With sX-LDA, we obtain for BaCaAl₂O₅ (Cm) (in the unit cell of SrCaAl₂O₅) a calculated band gap of 3.98 eV.
Calculations on InSnCrCl₆ (P3) with rVV10 yield a mean electron effective mass of 1.69 m_e.
Calculations on Hf₂BiAs (R3̄m) with PET-MAD-S 1.6 (machine-learned potential) yield a formation energy of -0.61 eV/atom.
With GLLB-SC, we obtain for baddeleyite TiO₂ a hole mass (harmonic mean over directions) of 1.262 m_e. In the lab, TiO2 (anatase, I41/amd) shows a hole mass of 0.8 m_e (298 K).
With AM05, we obtain for LiNiC₂O₆ (R3̄) a net magnetic moment of 0.10 μB/atom.
Calculations on ZrFeOs₂B₂ (Cmmm) (120° magnetic spiral) with DFT (r2SCAN) yield a density of states within about 0.4 eV of the Fermi level of 0.433 states/eV per atom and a largest spin moment on one atom of 2.013 μB.
Calculations on MnPtAu2 (P4/mmm) with DFT (LDA) (remark: not the ground state) yield a density of states within about 0.2 eV of the Fermi level of 0.320 states/eV per atom, a mean Fermi velocity of 5.004 10⁵ m/s, a spin polarisation near the Fermi level of -33.34 %, a largest spin moment on one atom of 4.101 μB, a magnetocrystalline anisotropy per volume (positive for an easy axis) of 0.919 MJ/m³ and an orbital moment of the most magnetic element of 0.024 μB.
With MACE-MPA-0 (machine-learned potential), we obtain for TiCu₄Cd (F4̄3m) a lowest optical phonon at the zone centre (negative if imaginary) of 75.98 cm⁻¹.